Calculated properties

TiSn<sub>4</sub>S<sub>10</sub> (C2/m), isolated sheet, 2-layer-thick film by LDA -> electron affinity 6.1 eV
MgHgBr4, sheet by PBEsol -> electron affinity 4.9 eV
Fe4Ni (Fmmm), (010) surface, 7.8 Å film by PBEsol (remark: doubtful) -> spin polarisation near the Fermi level -19.22 %
NbWSe<sub>4</sub> (P-6m2) by GFN1-xTB (tight binding) -> density of states within about 0.4 eV of the Fermi level 0.580 states/eV per atom
Zn<sub>3</sub>S<sub>2</sub>Se (Imm2), (010) face, 17.3 Å thick film by HSE06@PBE -> ionization potential 6.5 eV
ordered Hf<sub>0.5</sub>Zr<sub>0.5</sub>O<sub>2</sub> (Pmmn) by PBE0@PBE -> calculated band gap 6.9 eV
InBi (P4/nmm) by LDA -> calculated band gap 0.0 eV
Cu4In3GaO8 (P-3m1) by PBEsol -> lattice constant a 3.225 Å, lattice constant c 23.10 Å
IrO2 (Pa-3), (001) surface, 4.9 Å film by PBEsol -> surface energy 1.9 J/m²
AlVSe4 (P2/m), sheet, 2 layers by LDA (remark: doubtful) -> density of states within about 0.2 eV of the Fermi level 0.392 states/eV per atom
TiVO4 (I-4m2), (100) surface, 7.5 Å film by PBEsol -> surface energy 0.6 J/m²
Mo<sub>3</sub>GeSi<sub>5</sub> (Fmm2) by r2SCAN+SOC -> density of states within about 0.4 eV of the Fermi level 0.103 states/eV per atom
IrPt<sub>2</sub>Cu<sub>3</sub> (P3m1) by PBEsol -> density of states within about 0.4 eV of the Fermi level 0.810 states/eV per atom, spin polarisation near the Fermi level -2.87 %, largest spin moment on one atom 0.381 μB
Cd<sub>3</sub>S<sub>2</sub>Se (P3m1), neutral selenium vacancy defect, 24-atom simulation cell, with respect to the elemental phases by MACE-MPA-0+D3(BJ) (machine-learned potential) -> defect formation energy 2.7 eV
Cs<sub>5</sub>RbCl<sub>6</sub> (P-3m1) by PBEsol -> energy of formation -2.0 eV per atom
tetragonal Li₃AgBe₄P₄ (No. 107) by PET-OMat-S (machine-learned potential) -> bulk modulus 71 GPa
K<sub>3</sub>Au<sub>3</sub>Sb<sub>2</sub> (R-3m), neutral antimony vacancy defect, 32-atom simulation cell, with respect to the elemental phases by MACE-MPA-0 (machine-learned potential) -> defect formation energy 1.6 eV
ordered Sn<sub>0.5</sub>Ge<sub>0.5</sub> (F-43m) by SevenNet-l3i5 (machine-learned potential) -> volume 29 Å³ per atom
Sn3SiO8 (Immm) by rigid-ion Morse (force field) -> volume 11 Å³ per atom
MoTiS3Te (P3m1), Sb substituting for S (site 1 of 3), 16.7% Sb by PBEsol (remark: doubtful) -> density of states within about 0.4 eV of the Fermi level 0.655 states/eV per atom, spin polarisation near the Fermi level 2.62 %
Sr<sub>2</sub>FeH<sub>6</sub> (Fm-3m), neutral iron interstitial, supercell size: 36 atoms by r2SCAN+rVV10 (remark: doubtful: the moment doesn't fit the electron count, so bands are partly filled on this k-mesh) -> calculated widest gap near the Fermi level 0.340 eV, calculated gap between filled and empty levels 0.000 eV
MnZnOS (P3m1), (11-20) surface, 7.3 Å film by LDA+U (remark: doubtful: it includes the strain energy of another functional's geometry) -> surface energy 0.6 J/m²
GeSb (Fm-3m), (001) face, 8.6 Å thick film by MS2 -> work function 4.4 eV
Mg<sub>3</sub>S<sub>2</sub>Se (C2/m), substitutional arsenic on the sulfur site, +2% biaxial strain in the (11-20) plane (cubic {110}), 1 in 8 substituted by PBE+D3(BJ) (remark: doubtful: it includes the strain energy of another functional's geometry) -> substitution energy 3.4 eV